Computed values

Within GGA-PBE, the (0 0 1) face of TiGe2O6 in C2, monoclinic (film thickness 5.9 Å) is found to have a CBM depth below vacuum of 4.99 eV.
Within GGA-PBEsol, the (1 1 1) face of vacancy-ordered double perovskite cesium tellurium iodide (film thickness 13.4 Å) is found to have a CBM depth below vacuum of 4.35 eV.
Within HSE06, a 2D sheet of BiSbSe2Te in R-3m, rhombohedral (2 layers thick) is found to have a CBM depth below vacuum of 4.65 eV.
Within r²SCAN, a 2D sheet of Zr2S2TeSe is found to have a CBM depth below vacuum of 5.31 eV.
Within GGA-PBEsol, the (0 0 1) face of hafnium oxide (HfO2) in Pbca, orthorhombic (film thickness 15.2 Å) is found to have a CBM depth below vacuum of 3.62 eV. Experiment gives HfO2 (phase not stated) an electron affinity of 2.5 eV.
Within HSE06@PBE, a 2D sheet of MgP2SnS6 in C2, monoclinic (2 layers thick) is found to have a CBM depth below vacuum of 3.56 eV.
A 2D sheet of tetragonal bismuth oxybromide in P4/nmm, tetragonal (2 layers thick) was studied in optB86b-vdW, where its CBM depth below vacuum equals 5.02 eV.
Within GGA-PBE, the (11-20) surface of ScTlSe2 in R-3m (7.8 Å film) is found to have a CBM depth below vacuum of 3.24 eV.